compound; system; theory; remark; quadrupole coupling C_Q of ¹⁷O [MHz]
non-crystalline InGaZnO4; "O atom (bonded to 2 In and 1 Ga; 2.95 Å from the defect) at an O vacancy holding two H (charge +2; as one H on metal and a hydroxyl; the missing O was bonded to 3 In and 1 Zn; nearest metals Zn at 1.7 Å, In at 2.2 Å, In at 2.3 Å, In at 2.5 Å and Zn at 3.0 Å)"; HSE06 on r2SCAN geometries; "such values missed their lab check; a learned potential made the glass"; 4.52